amorphous InGaZnO4 with 6.9 OH per nm², band of the bend of CH bonded to two C and O (mixed with the umbrella of CH3 bonded to C; 2 modes per cell) at the reacting site after the step O-AlMe(OiPr)* + H2O → O-Al(OH)(OiPr)* + CH4 (earlier: AlMe2(OiPr) monomer binds at O-H and loses Me as CH4), 1.2 nm² cell by PBEsol (remark: such values missed their lab check in r2SCAN+rVV10; one small patch, and a learned potential made the glass; the product may have lower forms) → intensity-weighted ⟨ν̃_harm⟩ 1315 1/cm
monoclinic zirconium oxide, substitutional Ti on the Zr site next to substitutional Hf on the Zr site, charge -1, spin 1/2, about C1 symmetry, nucleus: O with 2 Zr at 2.01 to 2.12 Å and 1 Ti at 2.05 Å, 2.05 Å from the atom with the most spin by r²SCAN on HSE06 geometries (remark: in a test radical the isotropic part was over 25% off the all-electron value) → isotropic hyperfine interaction with the oxygen-17 nucleus 2.51 MHz, anisotropic part b of the ¹⁷O hyperfine interaction (A∥ = a<sub>iso</sub> + 2b) -1.56 MHz
amorphous SiO<sub>2</sub> with a surface OH density of 4.1 nm⁻², band of the twist of CH2 bonded to two C (mixed with the twist of CH2 bonded to C and Si; one mode per cell) at the reacting site before the step O-H* + O-Si(nPr)Cl2* → (O)2Si(nPr)Cl* + HCl (earlier: Si(nPr)Cl3 binds at O-H and loses Cl as HCl), lateral cell size 1.5 nm² by r²SCAN+rVV10 (remark: such values missed their lab check in r2SCAN+rVV10; one small patch, and a learned potential made the glass) → harmonic frequency 1329 1/cm, harmonic vibrational frequency upon H-to-D isotopic substitution 973 1/cm
vapor-phase conversion of WO<sub>2</sub>Cl<sub>2</sub> and SiF<sub>4</sub> into WO<sub>2</sub>ClF and SiClF<sub>3</sub> by exchange of ligands by PBE0-D3(BJ)//ωB97X-D3(BJ) (remark: not checked against measurements) → 298 K reaction enthalpy 52.5 kJ mol⁻¹
HCO adsorbed on the Ir(111) surface precovered with 2.9 × 10^14 CH<sub>2</sub>CHCH<sub>2</sub>/cm², simulation cell of 1.03 nm² in the surface plane by RPBE//rev-vdW-DF2 (remark: the same calculation in rev-vdW-DF2 missed its lab check on clean surfaces) → ΔE<sub>form</sub> with CH<sub>4</sub>, H<sub>2</sub>O and H<sub>2</sub> gases as the energy reference 2.17 eV, adsorption energy relative to that on the clean surface (positive = destabilized) 0.38 eV
a-InGaZnO (In:Ga:Zn = 1:1:4), H atom (of a hydroxyl; nearest O at 0.987 and 1.90 Å; its O has Ga at 1.92 Å (which has 4 O), Zn at 2.11 Å (5 O), Zn at 2.19 Å (4 O)) at interstitial H (charge -1; as a hydroxyl; nearest metals Ga at 2.5 Å, Zn at 2.6 Å, Zn at 2.6 Å, Zn at 2.9 Å and Ga at 2.9 Å) by HSE06 on r²SCAN geometries (remark: such values missed their lab check, which had only other elements; a learned potential made the glass; it may ionize in a larger cell; metals trap two of the electrons, and in HSE06 such forms are almost never as stable as charge +1) → NQCC C_Q for ²H 0.230 MHz, η (EFG) 0.04
diamond cubic elemental silicon (Fd-3m), substitutional Se next to substitutional B, charge 0, spin 1/2, about Cs symmetry, nucleus: Si with 4 Si at 2.36 to 2.37 Å, 8.09 Å from the atom with the most spin by HSE06 (remark: probably depends on the cell's size; the isotropic part lacks core polarization) → ²⁹Si HFC A<sub>xx</sub> (principal value of smallest magnitude) -13.7 MHz, median-magnitude eigenvalue of A(²⁹Si) -13.7 MHz, largest-magnitude principal component of A(²⁹Si) -14.8 MHz
monoclinic HfO2 (P21/c), As on O's site, threefold O site, charge +1, As relaxed off the site, like an interstitial beside a vacancy, no free-carrier scattering, 1e20 defects/cm³, axes a < b < c by HSE06 (partly with r²SCAN force constants) + T-matrix and Boltzmann transport (remark: the same calculation in r2SCAN missed its lab check on dopants that give free carriers; the defect's scattering is probably a little low; the host's anharmonic force constants fit less well than usual) → lattice contribution to the thermal conductivity parallel to a at 300 K 9.72 W m⁻¹ K⁻¹, κ<sub>L</sub> along b at 300 K 9.91 W m⁻¹ K⁻¹, lattice thermal conductivity κ<sub>L</sub> along c* at 300 K 8.46 W m⁻¹ K⁻¹